DFT (LDA) gives rutile-type TiO2 with 2 substitutional Al on the Ti sublattice and 1 vacancy on the O sublattice per 8-formula-unit cell (lowest arrangement found, (101) film at -1% biaxial strain, space group P1, the ideal rutile cell's axes, single domain at 0 K and fixed strain) (remark: the same calculation in r2SCAN+rVV10 missed its lab check; undoped rutile TiO2 comes out much too soft) an out-of-plane dielectric constant between fields of ±1 MV/cm of 57.3, an out-of-plane polarization change ΔP⊥ under a field of 1 MV/cm applied in the stiffer sense of 4.90 μC cm⁻² and a stored energy density U (E = 1 MV/cm, out of plane, stiffer polarity) of 2.42 J/cm³.
DFT-PBEsol predicts that In-substituted SrTiO3 perovskite (2 In replacing Ti, 1 O vacancy, 8-f.u. cell) (lowest arrangement found, stress-free, space group P1, pseudocubic axes a ≤ b ≤ c, single domain at 0 K and fixed strain) (remark: the same calculation in r2SCAN+rVV10 missed its lab check; the cell is polar, so this may be a frozen ferroelectric's response; omits the quantum motion that keeps real SrTiO3 non-polar) has a large-signal εr (E ∥ a, ±1 MV/cm) of 104, an electric-field-induced polarisation at 1 MV/cm along the stiffer of the ±a directions of 7.27 μC cm⁻², a stored energy density ∫E dP from 0 to 1 MV/cm along a, in the stiffer sense of 3.17 J/cm³, an induced polarization along the a axis at 1 MV/cm for the softer field polarity of 11.04 μC cm⁻² and an ESD at 1 MV/cm along a (softer bias polarity) of 4.81 J/cm³.
r²SCAN+rVV10 with PBEsol's Born charges and ε∞ predicts that the perovskite modification of BaTiO3 (stress-free, space group R3m, pseudocubic axes a ≤ b ≤ c, single domain at 0 K and fixed strain) (remark: this method missed its lab check; the cell is polar, so this may be a frozen ferroelectric's response) has a dielectric constant along b between fields of ±1 MV/cm of 53.4, a ΔPb at 1 MV/cm (stiffer polarity) of 3.73 μC cm⁻², an energy storage density at 1 MV/cm along b, in the stiffer direction of 1.78 J/cm³, a b-axis polarization induced by a 1 MV/cm field of the softer polarity of 5.56 μC cm⁻² and an energy storage density at 1 MV/cm along b, in the softer direction of 3.06 J/cm³.
DFT-PBEsol gives the perovskite modification of CaTiO3 ((111) film at 0% biaxial strain, space group Pmn21, pseudocubic axes a ≤ b ≤ c, single domain at 0 K and fixed strain) (remark: the same calculation in r2SCAN+rVV10 missed its lab check; functionals disagree on whether it's polar; the cell is polar, so this may be a frozen ferroelectric's response; r2SCAN+rVV10 overestimates undoped CaTiO3's permittivity) an out-of-plane dielectric constant between fields of ±1 MV/cm of 245, a P_ind normal to the film (E = 1 MV/cm) of 21.56 μC cm⁻² and an electrostatic energy density stored at 1 MV/cm along the film normal of 6.98 J/cm³.
DFT (LDA) gives rutile-type TiO2 with 1 substitutional Mg on the Ti sublattice and 1 vacancy on the O sublattice per 12-formula-unit cell (lowest arrangement found, stress-free, space group Pm, the ideal rutile cell's axes a ≤ b, single domain at 0 K and fixed strain) (remark: the same calculation in r2SCAN+rVV10 missed its lab check; the cell is polar, so this may be a frozen ferroelectric's response; undoped rutile TiO2 comes out much too soft) an εr along c between E = −1 and +1 MV/cm of 196, a field-induced polarisation along c at 1 MV/cm, stiffer sense of 13.31 μC cm⁻², an electrostatic energy density stored under a c-axis field of 1 MV/cm in the stiffer sense of 5.59 J/cm³, an induced dipole moment per unit volume at 1 MV/cm along +c or −c, whichever is dielectrically softer of 21.25 μC cm⁻² and a U_stored (E = 1 MV/cm, E ∥ c, softer polarity) of 9.25 J/cm³.
DFT-PBEsol gives the Ruddlesden-Popper form of Ca3Zr2O7 ((001) film at +2% biaxial strain, space group Cmc21, the ideal Ruddlesden-Popper cell's axes a ≤ b, single domain at 0 K and fixed strain) (remark: not checked against measurements; the cell is polar, so this may be a frozen ferroelectric's response) an out-of-plane dielectric constant between fields of ±1 MV/cm of 21.3, a P_ind normal to the film (E = 1 MV/cm) of 1.80 μC cm⁻² and an electrostatic energy density stored at 1 MV/cm along the film normal of 0.90 J/cm³.
r²SCAN+rVV10 with PBEsol's Born charges and ε∞ predicts that perovskite BaTiO3:Si (1 Si_Ti per 8 f.u.) (stress-free, space group Cm, pseudocubic axes a ≤ b ≤ c, single domain at 0 K and fixed strain) (remark: this method missed its lab check; functionals give different space groups; seems to include a switch that may be irreversible; the cell is polar, so this may be a frozen ferroelectric's response) has a dielectric constant along b between fields of ±1 MV/cm of 149, a ΔPb at 1 MV/cm (stiffer polarity) of 9.32 μC cm⁻², an energy storage density at 1 MV/cm along b, in the stiffer direction of 1.29 J/cm³, a b-axis polarization induced by a 1 MV/cm field of the softer polarity of 16.95 μC cm⁻² and an energy storage density at 1 MV/cm along b, in the softer direction of 6.51 J/cm³.
r²SCAN+rVV10 with PBEsol's Born charges and ε∞ predicts that the Ruddlesden-Popper form of Ba2TiO4 (stress-free, space group Cmcm, the ideal Ruddlesden-Popper cell's axes a ≤ b, single domain at 0 K and fixed strain) (remark: this method missed its lab check; functionals give different space groups; seems to include a switch that may be irreversible) has a dielectric constant along b between fields of ±1 MV/cm of 163, a b-axis polarization induced by an electric field of 1 MV/cm of 14.32 μC cm⁻² and a charged energy density for a b-axis field of 1 MV/cm of 2.53 J/cm³.
DFT-PBEsol gives rutile-type TiO2 with 2 substitutional Al on the Ti sublattice and 1 vacancy on the O sublattice per 16-formula-unit cell (lowest arrangement found, stress-free, space group Cm, the ideal rutile cell's axes a ≤ b, single domain at 0 K and fixed strain) (remark: the same calculation in r2SCAN+rVV10 missed its lab check; functionals disagree on whether it's polar; seems to include a switch that may be irreversible; the cell is polar, so this may be a frozen ferroelectric's response; undoped rutile TiO2 comes out much too soft) an εr along c between E = −1 and +1 MV/cm of 271, a field-induced polarisation along c at 1 MV/cm, stiffer sense of 11.93 μC cm⁻², an electrostatic energy density stored under a c-axis field of 1 MV/cm in the stiffer sense of 4.99 J/cm³, an induced dipole moment per unit volume at 1 MV/cm along +c or −c, whichever is dielectrically softer of 35.89 μC cm⁻² and a U_stored (E = 1 MV/cm, E ∥ c, softer polarity) of 5.05 J/cm³.
r²SCAN+rVV10 with PBEsol's Born charges and ε∞ gives Ruddlesden-Popper Sr2HfO4 ((001) film at -2% biaxial strain, space group Pbca, the ideal Ruddlesden-Popper cell's axes a ≤ b, single domain at 0 K and fixed strain) (remark: not checked against measurements) an out-of-plane dielectric constant between fields of ±1 MV/cm of 13.8, a P_ind normal to the film (E = 1 MV/cm) of 1.13 μC cm⁻² and an electrostatic energy density stored at 1 MV/cm along the film normal of 0.56 J/cm³.
DFT (LDA) gives anatase TiO2 with 2 Sc for Ti and 2 F for O in 8 formula units (lowest arrangement found, stress-free, space group C2/m, the ideal anatase cell's axes a ≤ b, single domain at 0 K and fixed strain) (remark: the same calculation in r2SCAN+rVV10 missed its lab check) a dielectric constant along b between fields of ±1 MV/cm of 37.7, a b-axis polarization induced by an electric field of 1 MV/cm of 3.25 μC cm⁻² and a charged energy density for a b-axis field of 1 MV/cm of 1.60 J/cm³.
r²SCAN+rVV10 with PBEsol's Born charges and ε∞ gives anatase TiO2 with 1 Ti replaced by Si in a supercell of 8 formula units ((101) film at -2% biaxial strain, space group Cm, the ideal anatase cell's axes, single domain at 0 K and fixed strain) (remark: this method missed its lab check) an out-of-plane dielectric constant between fields of ±1 MV/cm of 44.1, an out-of-plane polarization change ΔP⊥ under a field of 1 MV/cm applied in the stiffer sense of 3.81 μC cm⁻² and a stored energy density U (E = 1 MV/cm, out of plane, stiffer polarity) of 1.90 J/cm³.
DFT (LDA) gives the perovskite modification of LaScO3 ((111) film at +2% biaxial strain, space group P21/c, pseudocubic axes a ≤ b ≤ c, single domain at 0 K and fixed strain) (remark: not checked against measurements) an out-of-plane dielectric constant between fields of ±1 MV/cm of 31.2, a P_ind normal to the film (E = 1 MV/cm) of 2.67 μC cm⁻² and an electrostatic energy density stored at 1 MV/cm along the film normal of 1.33 J/cm³.
DFT (LDA) predicts that anatase TiO2 ((112) film at 0% biaxial strain, space group I41/amd, the ideal anatase cell's axes a ≤ b, single domain at 0 K and fixed strain) (remark: the same calculation in r2SCAN+rVV10 missed its lab check) has an out-of-plane dielectric constant between fields of ±1 MV/cm of 46.8, a P_ind normal to the film (E = 1 MV/cm) of 4.06 μC cm⁻² and an electrostatic energy density stored at 1 MV/cm along the film normal of 2.02 J/cm³.